First-principles data

When Co4NiAu in P4/mmm is calculated with DFT-PBEsol, the density is 11.70 g/cc, the mean distance to the closest neighbouring atom is 2.431 Å, the a-axis length is 2.582 Å, the cell length c is 10.46 Å and the average distance from the Co site to its 12 nearest neighbors is 2.523 Å. We ran DFT-r2SCAN on NbRh2W3 in Fmm2 and found that its enthalpy of formation is 0.09 eV per atom. When Ba2CrO5STa in I4mm is calculated with SevenNet-0 (machine-learned potential) (remark: not the ground state), the single-crystal elastic constant C44 is 56.35 GPa, the isotropic Poisson ratio (VRH) is 0.257, the v_L (polycrystal) is 5.032 km/s, the transverse sound velocity v_t of the polycrystalline aggregate is 2.878 km/s and the elastic-constant Debye temperature T_D is 384.6 K. We ran DFT (LDA) on Pd2Re in Cmcm (on the lattice of ReNi2) and found that its average DOS within approximately ±0.2 eV of the Fermi level is 0.572 states/eV per atom. We ran PBEsol+SOC on ordered PbSi0.5Ge1.5 in Cm (on the lattice of Sn2SiGe3) and found that its calculated band gap E_g is 0.00 eV. When PbCd2SeS2 in Cm is calculated with MS1, the enthalpy of formation is -0.50 eV per atom. We ran DFT-PBEsol on CGeSi in P-3m1 and found that its calculated band gap E_g is 0.00 eV. When Pb6SSe5 in C2/m is calculated with DFT-r2SCAN (remark: without LO-TO splitting), the highest-frequency Γ mode without LO–TO splitting is 166 cm-1. When thortveitite-type Ge2O7Sc2 is calculated with GW (G0W0@HSE06), the calculated band gap E_g is 7.34 eV. When CuFePt2 in P4/mmm is calculated with DFT-PBEsol, the average DOS within approximately ±0.2 eV of the Fermi level is 0.629 states/eV per atom, the average v_F is 5.126 10⁵ m/s, the DOS spin polarization near E_F is -19.08 % and the max. atomic spin moment m_s is 2.942 μ_B. We ran DFT-HSE06 on BaMgO2 in P4/nmm (at 12 GPa) and found that its relative change in volume ΔV/V_0 is -9.304 %. We ran SevenNet-0 (machine-learned potential) on LuPd4In in F-43m and found that its arithmetic mean of the Voigt and Reuss shear moduli is 27.40 GPa, its Hill-averaged Young's modulus is 77.27 GPa, its single-crystal elastic constant C11 is 165.8 GPa, its single-crystal elastic constant C12 is 132.2 GPa, its single-crystal elastic constant C44 is 38.06 GPa and its isotropic Poisson ratio (VRH) is 0.410. We ran DFT-PBEsol on InAlB2P4 in Pmm2 (remark: without LO-TO splitting) and found that its highest-frequency Γ mode without LO–TO splitting is 652 cm-1. We ran DFT-r2SCAN on AuLaZn3 in I4mm (on the lattice of SrAuZn3) and found that its average DOS within approximately ±0.2 eV of the Fermi level is 0.684 states/eV per atom, its intraband plasma frequency ω_p (isotropic average) is 5.185 eV, its unscreened plasma energy in the basal plane is 5.468 eV, its c-axis Drude plasma frequency is 4.565 eV, its bulk resistivity × MFP, directional mean is 10.57 10⁻¹⁶ Ω m² and its resistivity–mean free path product in the basal plane is 9.125 10⁻¹⁶ Ω m². We ran DFT-r2SCAN on CdZn3Te4 in P-4m2 (-1.6% biaxial strain in the (001) plane) and found that its ΔE vs. the undeformed cell is 2.993 meV/atom and its average of the two in-plane principal stresses (tension taken as positive) is -1.010 GPa. We ran rev-vdW-DF2 on AgAlCuPt in Pmmm (remark: doubtful: the cell and its end members may not have kept one structure) and found that its energy of mixing ΔE_mix (reference states: Pt2CuAl and Ag2CuAl, both in space group P4/mmm) is 8.871 meV/atom.